Simulation summary

Within RPBE//r2SCAN+rVV10, the reaction Ni* + 2 F* + 2 Hhfac(g) → Ni vacancy + Ni(hfac)2(g) + 2 HF(g) at a top Ni atom (originally bonded to 5 F) on NiF2 (110) (1.20 nm² cell) (remark: r2SCAN+rVV10 missed its lab check on which materials etch; a structure isn't fully relaxed; another spin state is close in energy) is found to have an overall reaction energy per removed atom of 1.12 eV. Within HSE06-D3(BJ)//r2SCAN+rVV10, the etch reaction HfF4(s) + 4 CH3SH(g) → Hf(SCH3)4(g) + 4 HF(g) of HfF4(s) [C2/c] (remark: only r2SCAN+rVV10 has a lab check's verdict) is found to have an overall reaction energy per removed atom of 5.62 eV. Within ωB97M-V//r2SCAN+rVV10, the reaction Mn* + 2 Cl* + N2H4(g) → Mn vacancy + MnCl2(N2H4)(g) at a top Mn atom (originally bonded to 5 Cl) on MnCl2(10-14) (1.58 nm² cell) (remark: not checked against measurements) is found to have an overall reaction energy per removed atom of 1.92 eV. The etch reaction GaF3(s) + 2 CH3SH(g) → GaF(SCH3)2(g) + 2 HF(g) of GaF3(s) [R-3c] was studied in r2SCAN+rVV10, where its overall reaction energy per removed atom equals 2.50 eV. The reaction Cr* + 3 F* + 3 HCl(g) → Cr vacancy + CrCl3(g) + 3 HF(g) at a top Cr atom (originally bonded to 5 F) on CrF3(01-12) at its fivefold site (1.27 nm² cell) was studied in HSE06-D3(BJ)//r2SCAN+rVV10 (remark: r2SCAN+rVV10 missed its lab check on which materials etch; includes a rearrangement of the surface), where its overall reaction energy per removed atom equals 5.42 eV. Within RPBE//r2SCAN+rVV10, the etch reaction CuBr(s) + HCl(g) → CuCl(g) + HBr(g) of CuBr(s) [F-43m] (remark: only r2SCAN+rVV10 has a lab check's verdict) is found to have an overall reaction energy per removed atom of 1.59 eV. The reaction Zr* + 4 F* + CO(g) → Zr vacancy + ZrF4(CO)(g) at a top Zr atom (originally bonded to 6 F) on amorphous ZrF4 (1.39 nm² cell) was studied in rev-vdW-DF2//r2SCAN+rVV10 (remark: not checked against measurements; one site of one small amorphous model), where its overall reaction energy per removed atom equals 2.12 eV. Within ωB97M-V//r2SCAN+rVV10, the reaction Zn* + 2 Cl* + 2 Htfac(g) → Zn vacancy + Zn(tfac)2(g) + 2 HCl(g) (tfac = trifluoroacetylacetonate) at a top Zn atom (originally bonded to 4 Cl) on δ-ZnCl2(100) surface (1.82 nm² cell) (remark: r2SCAN+rVV10 missed its lab check on which materials etch) is found to have an overall reaction energy per removed atom of 2.64 eV. Within RPBE//r2SCAN+rVV10, the etch reaction LaF3(s) + 2 CH3SH(g) → LaF(SCH3)2(g) + 2 HF(g) of LaF3(s) [P-3c1] (remark: only r2SCAN+rVV10 has a lab check's verdict) is found to have an overall reaction energy per removed atom of 4.40 eV. The etch reaction CuI(s) + 2 pyridine(g) → CuI(py)2(g) (py = pyridine) of bulk CuI [F-43m] was studied in RPBE//r2SCAN+rVV10 (remark: only r2SCAN+rVV10 has a lab check's verdict), where its overall reaction energy per removed atom equals -0.27 eV. The reaction Sc* + 3 F* + 3 Ga(NMe2)3(g) → Sc vacancy + Sc(NMe2)3(g) + 3 GaF(NMe2)2(g) at a top Sc atom (originally bonded to 5 F) on ScF3(100) at its fivefold site (1.62 nm² cell) was studied in HSE06-D3(BJ)//r2SCAN+rVV10 (remark: r2SCAN+rVV10 missed its lab check on which materials etch; includes a rearrangement of the surface; the vacancy's form may be peculiar to r2SCAN+rVV10), where its overall reaction energy per removed atom equals 7.70 eV. The reaction Hf* + 4 F* + 4 SiI4(g) → HfI4(g) + 4 SiFI3(g) at the added Hf atom (originally bonded to 6 F) on (100) surface of HfF4 with one extra HfF4 unit (1.52 nm² cell) was studied in ωB97M-V//r2SCAN+rVV10 (remark: r2SCAN+rVV10 missed its lab check on which materials etch), where its overall reaction energy per removed atom equals 1.23 eV. The etch reaction ZnF2(s) + Hacnac(g) → ZnF(acnac)(g) + HF(g) (acnac = 4-iminopent-2-en-2-olate) of ZnF2(s) [P42/mnm] was studied in r2SCAN+rVV10, where its overall reaction energy per removed atom equals 2.24 eV. The etch reaction PbF2(s) + H2(g) → PbHF(g) + HF(g) of PbF2(s) [Fm-3m] was studied in RPBE//r2SCAN+rVV10 (remark: only r2SCAN+rVV10 has a lab check's verdict), where its overall reaction energy per removed atom equals 2.59 eV. The etch reaction CuCl2(s) + 2 SMe2(g) → CuCl2(SMe2)2(g) of bulk CuCl2 [C2/m] was studied in rev-vdW-DF2//r2SCAN+rVV10 (remark: only r2SCAN+rVV10 has a lab check's verdict), where its overall reaction energy per removed atom equals -0.35 eV. The reaction Ba* + 2 F* + HCl(g) → Ba vacancy + BaFCl(g) + HF(g) at a top Ba atom (originally bonded to 7 F) on BaF2 (111) (1.48 nm² cell) was studied in RPBE//r2SCAN+rVV10 (remark: r2SCAN+rVV10 missed its lab check on which materials etch), where its overall reaction energy per removed atom equals 4.08 eV.